Formula & Space group & System & Theory & Remark & Result \\
\hline
Hf3ZrPd2 & P4mm & (110) surface, 9.3 Å film & N12-SX & doubtful: it includes the strain energy of another functional's geometry & surface energy 2.0 J/m2 \\
TaPdNiTe3 & - & neutral palladium-on-nickel antisite in a sheet, relative to the pure elements, supercell of 36 atoms & HSE06 & doubtful: it includes the strain energy of another functional's geometry & defect formation energy 0.0 eV \\
CsAgZrF6 & P312 & neutral O interstitial, 27-atom cell & MS-B86bl & - & net spin moment of the cell 2 μB; largest spin moment on one atom 1.071 μB \\
YScIr (001) surface & Pnma & thickness t = 12.8 Å & r2SCAN+rVV10 & doubtful: it includes the strain energy of another functional's geometry & surface energy 1.4 J/m2 \\
HfZrMoZn (110) surface & P4mm & thickness t = 4.8 Å & r2SCAN+SOC & - & theoretical band gap 0.0 eV \\
YIrO4 (001) surface & P21/c & thickness t = 10.8 Å & r2SCAN & - & surface energy 1.3 J/m2 \\
Ge3O4 (010) surface & Pbam & thickness t = 12.5 Å & r2SCAN+rVV10 & - & ionization energy 5.9 eV \\
BaCuGa2 (001) surface & Cmcm & thickness t = 10.6 Å & PBEsol & - & mean distance to the nearest neighbour 2.669 Å; distance between the film's outermost nuclei 9.372 Å; shortest distance between two atoms 2.391 Å \\